Calculated properties

formula	case	functional	remark	O K-edge absorption intensity at the top of peak 1 of 3 (as a cross section) [Mb]	σ_peak (O K-edge, 2nd of 3 peaks) [Mb]	O K-edge XANES peak cross-section (peak 3 of 3) [Mb]
low-density a-InGaZnO4 (ρ = 5.53 g/cm³)	O atom (neighbours Zn at 1.89 Å (which has 4 O), Zn at 1.91 Å (4 O), In at 2.13 Å (6 O)), defect-free, quenched sample 8, 1 eV broadening, energy scale calibrated to ZnO's measured peak	r²SCAN with a full core hole	not checked against measurements; a learned potential made the glass	0.91	0.84	0.73